First-principles data

post-perovskite gallium oxide by revPBE => calculated minimum direct energy gap 1.682 eV [observed: Ga2O3 (β, C2/m): smallest direct gap 4.9 eV (ARPES)]